Calculated properties

Calculations on scandium metaphosphate (ScP₃O₉) (space group No. 9) with DD-r²SCANH yield a theoretical band gap of 10.07 eV.
Calculations on the (3 1 0) facet of C12A7 (Ca₁₂Al₁₄O₃₃) (space group No. 82) with r2SCAN meta-GGA (remark: perhaps lowered by a distortion) yield a surface energy of 1.17 J/m².
With r2SCAN meta-GGA, we obtain for calcium gallium nitride (CaGaN) (space group No. 129) a net magnetic moment of 0.00 μB per atom.
Calculations on Hf₂₀VAg₃Sn₁₂ intermetallic (space group No. 162) with DFT (PBEsol) yield a formation energy of -0.36 eV per atom.
With r²SCAN+rVV10, we obtain for the (110) surface of MgZn3Se4 (space group I-42m) a semilocal ionisation energy of 6.12 eV and a semilocal electron affinity of 3.93 eV.
With HSE06 hybrid DFT, we obtain for C12 F12 (space group No. 176) a theoretical band gap of 5.78 eV. Experiment gives C12 F12 (fluorographene) an optical gap of 3.1 eV (fluorinated graphene paper, approximate, optical transmission).
With r²SCAN+rVV10, without spin-orbit coupling, averaged at 300 K, over all directions, we obtain for Bi1 Ge1 Te3 (space group No. 148) a mean hole mass of 0.54 mₑ.
Calculations on the (1 1 0) facet of Mg₃NiRh₂ intermetallic (space group No. 65) (spin-paired calculation) with r2SCAN meta-GGA yield a surface energy of 1.75 J/m².